Simulation summary

| formula | case | functional | remark | ΔBE(Zn 2p) relative to the Zn mean in the defect-free film [eV] |
|---|---|---|---|---|
| InGaZnO4 in the amorphous state | Zn atom (with a share of the trapped electrons; neighbours O at 1.93, 1.99 and 2.12 Å; nearest metal In at 2.69 Å; 2.92 Å from the defect) at interstitial H (charge -1; as a hydroxyl; nearest metals Ga at 2.5 Å, In at 2.6 Å, Zn at 2.8 Å, Zn at 2.9 Å and In at 3.1 Å) | HSE06 ΔSCF on r2SCAN geometries | not checked against measurements; a learned potential made the glass; it may ionize in a larger cell; metals trap two of the electrons, and in HSE06 such forms are almost never as stable as charge +1; without the cell's charged background, about 0.2 eV higher per unit of positive charge | -0.47 |